{"formula": "Mg₂ZrFeRh₄", "sg": "P4/mmm, tetragonal", "xc": "PBEsol+DMFT", "largest paramagnetic-state d-shell local moment at long times [μB]": 2.975, "maximum equal-time d-shell moment [μB]": 3.098}
{"formula": "FeCo₈Ni₃", "sg": "P3̄1m, trigonal", "xc": "PET-OMat-S (machine-learned potential)", "elastic stiffness constant C44 [GPa]": 79.77, "VRH Poisson's ratio": 0.254, "polycrystalline longitudinal elastic wave velocity vl [km/s]": 5.599, "polycrystalline shear wave velocity [km/s]": 3.218, "Debye temperature (elastic) [K]": 480.0}
{"formula": "Mo2C", "sg": "Pnnm", "case": "(010) surface, 5.2 Å film", "xc": "GGA-PBEsol", "E_vac − EF [eV]": 3.75, "experiment": "Mo2C (phase not stated): work function 4.74 eV"}
{"formula": "RbNaZnS₂", "sg": "C2/c, monoclinic", "case": "V_{S}×, 30 atoms per supercell, pure elements as reference", "xc": "PET-OMat-S (machine-learned potential)", "energy of formation [eV]": 3.47}